RPBE-D3//r2SCAN+rVV10 predicts that atomic N adsorbed on hydroxylated wurtzite ZnO(10-10), with 3.0 terminal OH, 3.0 bridging OH and 3.0 H2O per nm² (coverage 0.75 per nm², reacted: NO (with O from the surface, on Zn)) (remark: not checked against measurements; other products may be lower) has an adsorption energy with surface reaction, referenced to the gas-phase molecule (exothermic negative) of -1.56 eV.

r2SCAN+rVV10 gives Co2(CO)8 adsorbed on bare Cu(111) (coverage 1.14 per nm², reacted: split into 2 × CoC4O4 (on Cu), 1 Co-Co bond opened) (remark: this method missed its lab check; other products may be lower) an adsorption energy with surface reaction, referenced to the gas-phase molecule (exothermic negative) of -3.26 eV.

rev-vdW-DF2//r2SCAN+rVV10 predicts that F2 adsorbed on a β-Si3N4(0001) surface terminated with 6.0 NH2 nm⁻² and 6.0 NH nm⁻² (coverage 0.67 per nm², reacted: split into NH2F (with NH2 from the surface, unbound) and F (on Si), 1 F-F bond opened) (remark: not checked against measurements) has an adsorption energy with surface reaction, referenced to the gas-phase molecule (exothermic negative) of -3.92 eV.

r2SCAN+rVV10 gives SiH2Cl2 on unpassivated RuAl(110) (coverage 1.00 per nm², reacted: split into SiCl (on Ru), 2 × H (on Ru) and Cl (on Al and Ru), 2 Si-H and 1 Si-Cl bonds opened) (remark: this method missed its lab check; other products may be lower) an adsorption energy with surface reaction, referenced to the gas-phase molecule (exothermic negative) of -4.50 eV.